r²SCAN gives Ca4U2O9 in P-3c1 a volume of 14.9 Å3/atom.

HSE gives Li5HF6 in No. 1 a volume of 8.5 Å3/atom.

r²SCAN gives RbNaTa2O6 (rubidium sodium tantalum oxide) in No. 225 a ρ_calc of 7.40 g/cm3, an E_compound − E_competing phases of 33 meV atom⁻¹ and a cohesion energy of 6.32 eV/atom.

HSE gives α-CaAlF5 a computed smallest direct gap of 9.56 eV, a ρ_calc of 2.91 g/cm3 and an E_compound − E_competing phases of -7 meV atom⁻¹.

r2SCAN+U predicts that Cs6V2Br5F7 in P4mm has a computed electronic band gap of 1.30 eV.

r2SCAN+U gives Cs4Rb3Fe2F11 (cesium rubidium iron fluoride) in No. 139 a volume of 20.7 Å3/atom.

r²SCAN gives Na8Se3S in No. 139 a ρ_calc of 2.49 g/cm3, an E_compound − E_competing phases of 3 meV atom⁻¹ and a cohesion energy of 2.86 eV/atom.

r²SCAN gives CuSiO2F2 in No. 63 a ρ_calc of 3.73 g/cm3, an E_compound − E_competing phases of 12 meV atom⁻¹ and a cohesion energy of 5.08 eV/atom.

r²SCAN gives LuMnZrF9 in P3m1 a volume of 18.2 Å3/atom.

r²SCAN predicts that SrV2O6 (strontium vanadium oxide) in No. 12 has a ρ_calc of 3.41 g/cm3, an E_compound − E_competing phases of 30 meV atom⁻¹ and a cohesion energy of 5.92 eV/atom.

r2SCAN+rVV10 gives CsLa3O4F2 in No. 164 an E_f of -3.66 eV/atom.

a learned potential, which relaxed it where DFT didn't gives RbMnO2 (rubidium manganese oxide) in No. 59 a V (MLIP-relaxed) of 14.25 Å3/atom, an E_form (relaxed and evaluated with an ML potential) of -1.867 eV/atom and an energy above hull (E_hull) from relaxation with only a machine learning interatomic potential of 80 meV atom⁻¹.

r²SCAN predicts that the Nb-W-Os compound NbW2Os in No. 131 has a net magnetization of 0.00 μB per atom.

a learned potential, on a structure that the potential relaxed and DFT didn't gives the Cs-Na-Pt compound CsNaPt in No. 62 a MLIP-relaxed volume (no DFT relaxation) of 29.93 Å3/atom, a MLFF formation energy E_form of the MLFF-optimised structure without DFT re-optimisation of 0.050 eV/atom and a machine-learned force field energy above the hull of competing phases (MLFF-optimised geometry, not optimised by DFT) of 175 meV atom⁻¹.

r²SCAN predicts that the Ni-In-Sn compound Ni2In5Sn in No. 115 has a volume of 21.6 Å3/atom.

r2SCAN+U gives AgMnO2 (silver manganese oxide) in No. 122 a net magnetization of 0.00 μB per atom.

r²SCAN predicts that the Mn-Ru-Be compound Mn2RuBe3 in No. 164 has a max. atomic moment of 3.26 μB, a μ_0M_s of 0.00 T, a Fermi-level spin polarization magnitude of 0.0 % and an E(lowest non-FM order) − E(FM) of -54 meV per magnetic atom.

r²SCAN predicts that the La-Y-Th compound La3Y4Th4 in No. 139 has an E_f of 0.07 eV/atom.

r²SCAN predicts that Rb3Na2Lu5O10 (rubidium sodium lutetium oxide) in No. 166 has a net magnetization of 0.00 μB per atom.

r²SCAN predicts that RaBa2Br6 (radium barium bromide) in No. 139 has a high-frequency dielectric constant ε∞ (r2SCAN) of 3.09.

r²SCAN gives KMoReO6 (potassium molybdenum rhenium oxide) in No. 123 (spin polarization neglected) a ρ_calc of 6.13 g/cm3, a cohesion energy of 5.46 eV/atom and a N(EF) of 0.238 per eV per atom.

r2SCAN+U gives Ba5Mo2Tc2O15 (barium molybdenum technetium oxide) in No. 164 an E_f of -2.62 eV/atom.

r²SCAN gives Mn2Co2N (manganese cobalt nitride) in No. 123 a net magnetization of 2.07 μB per atom.

GGA-PBE gives SrN2 (strontium nitride) in No. 139 an E_f of -0.47 eV/atom.